{"compound": "orthorhombic BaCaS₃Zn", "space_group": "Cmcm", "system": "neutral calcium-on-barium antisite, 36 atoms per supercell", "method": "r2SCAN meta-GGA", "average displacement of first-nearest-neighbor atoms away from the defect site [Å]": -0.091, "max. displacement of host atoms [Å]": 0.101}
{"compound": "ZrTi3C2Se2", "space_group": "P3m1", "system": "neutral Se-on-Ti antisite (site 1 of 3), 32-atom cell", "method": "r2SCAN meta-GGA", "average displacement of first-nearest-neighbor atoms away from the defect site [Å]": 0.146, "max. displacement of host atoms [Å]": 0.168}
{"compound": "tetragonal FeHfMnSi₂", "space_group": "I4̄m2", "system": "neutral iron vacancy, 25 atoms per supercell", "method": "r2SCAN meta-GGA", "average displacement of first-nearest-neighbor atoms away from the defect site [Å]": -0.115, "max. displacement of host atoms [Å]": 0.119}
{"compound": "orthorhombic GeH₃K", "space_group": "Pmn2₁", "system": "neutral potassium vacancy, 40 atoms per supercell", "method": "DFT (PBEsol)", "average displacement of first-nearest-neighbor atoms away from the defect site [Å]": 0.099, "max. displacement of host atoms [Å]": 0.336}
{"compound": "Ru2PtAl3", "space_group": "Cmmm", "system": "neutral Ru vacancy, 24-atom cell", "method": "r2SCAN meta-GGA", "average displacement of first-nearest-neighbor atoms away from the defect site [Å]": -0.019, "max. displacement of host atoms [Å]": 0.042}
{"compound": "hexagonal CoCuIn₂", "space_group": "P6/mmm", "system": "neutral indium-on-cobalt antisite, 36 atoms per supercell", "method": "r2SCAN meta-GGA", "average displacement of first-nearest-neighbor atoms away from the defect site [Å]": 0.120, "max. displacement of host atoms [Å]": 0.179}
{"compound": "monoclinic Ge₄Se₄SnTe", "space_group": "Cm", "system": "neutral germanium vacancy (site 3 of 4), 30 atoms per supercell", "method": "DFT (PBEsol)", "average displacement of first-nearest-neighbor atoms away from the defect site [Å]": 0.070, "max. displacement of host atoms [Å]": 0.194}
{"compound": "tetragonal Rh₂Si₂Yb", "space_group": "I4/mmm", "system": "neutral silicon vacancy, 25 atoms per supercell", "method": "r2SCAN meta-GGA", "average displacement of first-nearest-neighbor atoms away from the defect site [Å]": 0.024, "max. displacement of host atoms [Å]": 0.072}